| Compound | Case | Theory | Remark | Result | measured |
|---|---|---|---|---|---|
| tetragonal CdSnP₂(100) on top of tetragonal AlInP₂(001) [zincblende (100)], coincidence cell 4 | - | r2SCAN+rVV10 with dielectric-dependent hybrid r2SCAN band edges | not checked against measurements | valence band step from AlInP₂ to CdSnP₂ 0.32 eV; conduction band step from AlInP₂ to CdSnP₂ -0.76 eV | - |
| a-SiO₂/mostly crystalline HfO₂ interface with a 75/25 Po/La mixed-oxide layer | - | r2SCAN | a learned potential made the glass | thickness increase 3.116 angstrom; (E − E_crystalline oxide) per cation -0.178 eV | - |
| GaSb(110)/VGe₂ interface | - | r2SCAN with HSE06 band edges | this method failed its lab check | barrier height ΦBn 0.34 eV; barrier height ΦBp 0.20 eV | - |
| orthorhombic ZnAs(010)/rhombohedral BiFeO₃(112̄0) | - | r2SCAN+rVV10 | - | work of separation 1.33 J/m²; minimum atom–atom distance between film and substrate 1.92 angstrom; dipole potential step across the interface -0.13 eV | - |
| crystalline MoTaN₂/a-HfO₂, interfacial oxygen 4.5 nm⁻² | - | r2SCAN | a learned potential made the glass | metal work function after separation from the dielectric 5.933 eV | - |
| GaN(101̄0)/ErGa₂ interface | - | r2SCAN | - | interface energy E_int 0.56 J/m² | - |
| monoclinic Nb₂O₅(100)/tetragonal Ca₃BN₃(110) | - | r2SCAN+rVV10 | - | work of separation 1.75 J/m²; minimum atom–atom distance between film and substrate 1.92 angstrom; dipole potential step across the interface 2.98 eV | - |
| Si(110)/Gd₃Si₅ interface, with segregated Ge | - | r2SCAN with HSE06 band edges | this method failed its lab check; 4f levels left out | barrier height ΦBn 0.42 eV; barrier height ΦBp 0.70 eV | - |
| Zn(101̄0) contact to monolayer MoS₂ | - | r2SCAN+rVV10 with HSE06 band edges | this method failed a lab check: a barrier's change between two contacts, against spectra | barrier height ΦBn 0.495 eV; barrier height ΦBp 1.583 eV | - |
| a-In₀.₈Hf₀.₂O₁.₆/4H-SiC interface | - | dielectric-dependent PBE0 | a learned potential made the glass | calculated insulator band gap 3.188 eV | - |
| orthorhombic Mg₂PN₃(100)/tetragonal Sr₃SiO₅(110) | - | r2SCAN+rVV10 | - | work of separation 1.46 J/m²; minimum atom–atom distance between film and substrate 1.94 angstrom; dipole potential step across the interface 1.81 eV | - |
| cubic HfRu(110)/tetragonal Sn(101) | - | r2SCAN+rVV10 | - | work of separation 2.74 J/m²; minimum atom–atom distance between film and substrate 2.80 angstrom; work function difference (HfRu minus Sn) 0.39 eV | - |
| Cd(0001)/Sr-terminated SrZrO₃(101) interface | - | r2SCAN+rVV10 | this method failed a lab check: a work of adhesion's change between two substrates | work of separation 0.68 J/m²; effective work of adhesion min(W_sep, 2γ_metal) 0.68 J/m²; contact angle 62 degrees | - |
| hexagonal BaNiO₃(112̄0) on top of rhombohedral B(011̄2) | - | r2SCAN+rVV10 with HSE06 band edges | - | valence band step from B to BaNiO₃ -2.54 eV; conduction band step from B to BaNiO₃ -1.40 eV | - |
| 3C-SiC(110)/ZrIr₃ interface | - | r2SCAN | - | interface energy E_int 1.66 J/m² | - |
| AlBa on amorphous HfO2 | - | r2SCAN | a learned potential made the glass | metal work function after separation from the dielectric 2.343 eV; work of adhesion Wad for rigid separation 1.979 J/m² | - |
| trigonal PtTe₂(0001)/cubic Dy₂O₃(110) | - | r2SCAN+rVV10 | - | minimum atom–atom distance between film and substrate 2.95 angstrom; dipole potential step across the interface 0.62 eV | - |
| amorphous B1O0.6N0.6 on monolayer WS2 | - | r2SCAN | a learned potential made the glass; this method failed its lab check | gate insulator density ρ_ins 1.727 g/cm³; high-frequency dielectric constant of the insulator 2.635 | - |
| a-Sc₀.₉Ta₀.₁O₁.₆/GaN interface | - | r2SCAN with hybrid band edges | a learned potential made the glass; this method failed a lab check: barrier for electrons | conduction-band offset ΔEc (Sc₀.₉Ta₀.₁O₁.₆ minus GaN) 1.704 eV | - |
| Sn in place of Ge at the interface of NiGe(101) on Ge(111) | 1.79×10¹⁴ per cm² | r2SCAN | an idealized interface; this method failed its lab check | ΔE_seg (bulk Ge → interface) -0.53 eV; segregation energy from bulk NiGe -0.54 eV; energy to move the dopant from the germanium interior to the NiGe interior 0.01 eV; ΔΦBn (doped − undoped) -0.01 eV | - |
| R-3m KLaTe2(10-11) on F-43m InAs(110) | - | r2SCAN+rVV10 with HSE06 band edges | - | valence band step from InAs to KLaTe₂ -0.45 eV; conduction band step from InAs to KLaTe₂ 1.22 eV | - |
| orthorhombic ScGe(111)/orthorhombic YF₃(010) | - | r2SCAN+rVV10 | - | minimum atom–atom distance between film and substrate 2.11 angstrom; dipole potential step across the interface 0.68 eV | - |
| CdSe(101̄0)/Cu interface | - | r2SCAN with HSE06 band edges | this method failed a lab check: a barrier's change between two contacts on one III–V crystal; this method failed a lab check: a barrier's change between two nitrides or other such compounds on Si or Ge | barrier height ΦBn -0.01 eV; barrier height ΦBp 1.43 eV | Cu on CdSe: Schottky barrier for electrons = 0.33 eV (300 K, vacuum cleaved, photoresponse) |
| Cmcm Fe3Al2Si4(001) on P-3m1 La2O3(0001) | - | r2SCAN+rVV10 with HSE06 band edges | this method failed a lab check: a barrier's change between two metals on one substrate | barrier height ΦBn 1.93 eV; barrier height ΦBp 3.34 eV | - |